Computed values

Formula, Case, Functional, Remark, Initial-state Ga 1s binding energy relative to the average for gallium in the defect-free film [eV], Initial-state ΔBE(Ga 1s) vs. the same atom without the defect [eV]
amorphous InGaZnO4, "Ga atom (bonded to 6 O; 3.54 Å from the defect) at an O vacancy holding one H (charge -1; as H on metal; the missing O was bonded to 1 In, 1 Ga and 1 Zn; nearest metals In at 1.5 Å, Ga at 1.6 Å, Ga at 2.6 Å, Ga at 3.5 Å and Ga at 3.6 Å)", DFT-r2SCAN, "not checked against measurements; a learned potential made the glass; the structure isn't a minimum in HSE06; metals trap two of the electrons, and in HSE06 such forms are almost never as stable as charge +1; without the cell's charged background, about 0.2 eV higher per unit of positive charge; with the core hole its sign may differ", -0.45, 0.00